Calculated properties

Q: What does GGA-PBE give for hR24-tungsten triboride (R-3m)?
A: The net magnetic moment is 0.00 μB/atom.

Task: estimate the r²SCAN result for N2 Nb1 Ti2 (Immm).
Answer: net magnetic moment 0.00 μB/atom

Task: estimate the r²SCAN result for Nd1 Ru1 Si1 (P4/nmm) (remark: 4f moments left out).
Answer: net magnetic moment 0.00 μB/atom

Q: What does r2SCAN+rVV10 give for RaBaTe2 (R-3m)?
A: The net magnetic moment is 0.00 μB/atom.

Task: estimate the r2SCANh result for perovskite barium metastannate.
Answer: net magnetic moment 0.00 μB/atom

Q: What does r2SCAN+rVV10 give for Cu1 Ir1 La2 O6 (P-1)?
A: The net magnetic moment is 0.20 μB/atom.

Task: estimate the r2SCAN+rVV10 result for As2 Ge1 Te1 (R3m).
Answer: net magnetic moment 0.00 μB/atom

Q: What does r²SCAN give for Mn3 Rb2 S4 (Ibam)?
A: The net magnetic moment is 0.00 μB/atom.

Q: What does r2SCAN+rVV10 give for TlCoMn3O8 (R-3m)?
A: The net magnetic moment is 0.46 μB/atom.

Q: What does r2SCAN+U give for NaCr(SO4)2 (C2/m)?
A: The net magnetic moment is 0.00 μB/atom.

Task: estimate the r2SCAN+U result for Ca1 Ni1 O6 Te1 (P312).
Answer: net magnetic moment 0.00 μB/atom

Task: estimate the r²SCAN result for EuOs4Si2P2 (I4/mmm).
Answer: net magnetic moment 0.73 μB/atom

Q: What does r²SCAN give for Co1 La1 N3 Y1 (Imm2)?
A: The net magnetic moment is 0.34 μB/atom.

Q: What does r2SCAN+rVV10 give for Cl4 I2 K2 Re1 (I4/m)?
A: The net magnetic moment is 0.00 μB/atom.

Q: What does r²SCAN give for F6 Hg1 W1 (R-3)?
A: The net magnetic moment is 0.00 μB/atom.

Q: What does r2SCAN+rVV10 give for Ba3 Bi1 Br3 O3 (Pnma)?
A: The net magnetic moment is 0.00 μB/atom.

Q: What does r2SCAN+rVV10 give for O6 Pd1 Sr1 Te1 (P312)?
A: The net magnetic moment is 0.00 μB/atom.

Q: What does r²SCAN give for NaB2CN (Pbcm)?
A: The net magnetic moment is 0.00 μB/atom.

Task: estimate the GGA-PBE result for Cl4 O1 Os1 (I4).
Answer: net magnetic moment 0.00 μB/atom

Task: estimate the r2SCANh result for Mg3P2Te (P6322).
Answer: net magnetic moment 0.00 μB/atom

Task: estimate the r²SCAN result for N5 Ta4 Zr1 (R-3m).
Answer: net magnetic moment 0.00 μB/atom

Task: estimate the r²SCAN result for caesium uranate (I4/mmm).
Answer: net magnetic moment 0.00 μB/atom

Q: What does GGA-PBEsol give for Na1 O8 V1 W2 (P2)?
A: The net magnetic moment is 0.17 μB/atom.

Q: What does r²SCAN give for As1 Ca5 Sb3 (P63/mcm)?
A: The net magnetic moment is 0.00 μB/atom.

Q: What does r²SCAN give for F6 Hg1 Li1 Mg2 (R-3)?
A: The net magnetic moment is 0.00 μB/atom.

Task: estimate the r²SCAN result for copper monochloride (Pa-3).
Answer: net magnetic moment 0.00 μB/atom

Task: estimate the r²SCAN result for Be1 Fe2 Mn4 Si2 (Amm2).
Answer: net magnetic moment 1.92 μB/atom

Task: estimate the GGA-PBE result for sodium wolframate (Fd-3m).
Answer: net magnetic moment 0.00 μB/atom

Q: What does r²SCAN give for B2 GdAg?
A: The net magnetic moment is 0.00 μB/atom.

Task: estimate the r2SCAN+U result for F4 Fe1 Li2 (C2) (remark: the magnetic order is undecided).
Answer: net magnetic moment 0.57 μB/atom

Task: estimate the r2SCAN+rVV10 result for O5 Te1 Tl4 (P1).
Answer: net magnetic moment 0.00 μB/atom

Q: What does r2SCAN+rVV10 give for Cs2GeBr6 (Fm-3m)?
A: The net magnetic moment is 0.00 μB/atom.